## GaSb (gallium antimonide) [F-43m, #216], coherent twin boundary on (111), rotational twin, 3% out-of-plane tensile strain, constant-stress energetics (work against the stress included)
r2SCAN results
expansion normal to the fault: 0.005 Å
step in an electron's potential energy across the fault (going towards the cation face): -0.011 eV

## BN [F-43m], twin lamella three spacings thick on (111), both faces together
r2SCAN results
expansion normal to the fault: 0.037 Å
step in an electron's potential energy across the fault (going towards the cation face): 0.083 eV

## ZnO (zinc oxide) [P6_3mc, #186], I1 stacking fault on (0001), at an electron carrier density ne of 2×10^20 cm^-3
r2SCAN results
expansion normal to the fault: 0.013 Å

## AlAs (aluminum arsenide) [F-43m, #216], intrinsic stacking fault on (111), supercell of reduced length
r2SCAN results
expansion normal to the fault: 0.022 Å

## ZnS (zinc sulfide) [F-43m, #216], intrinsic stacking fault on (111), hole concentration 10×10²⁰ cm⁻³
r2SCAN results
expansion normal to the fault: 0.021 Å